Crystal, Symmetry, Case, Theory, Density of states within about 0.4 eV of the Fermi level [states/eV per atom]
IrNiSi4, R-3m, "Zn substituting for Si (4-fold site), 1 in 16", OFR2, 0.270